r2SCAN ΔSCF on r2SCAN+rVV10 geometries run on Ru(0001) slab with an ordered (2×2) overlayer of O adatoms in threefold hcp positions (¼ monolayer), surface Ru atom (bonded to 9 Ru, and to N of the adsorbate; 1.1 Å below the adsorbate-free surface's top heavy atom) beside the adsorbed product of the step SiMe3(NMe2) → SiMe3* + NMe2*, surface concentration Γ = 0.99 nm⁻² (remark: its lab check passed, but had no case like this; the product may have lower forms) finished: EB(Ru 3d5/2) (EF = 0, calibrated to one experimental line) = 279.91 eV, Ru 3d5/2 CLS relative to the substrate component = -0.09 eV, Ru 3d5/2 CLS in the initial-state approximation, relative to the substrate peak = -0.07 eV, final-state component of the Ru 3d5/2 CLS (referenced to the substrate line) = -0.02 eV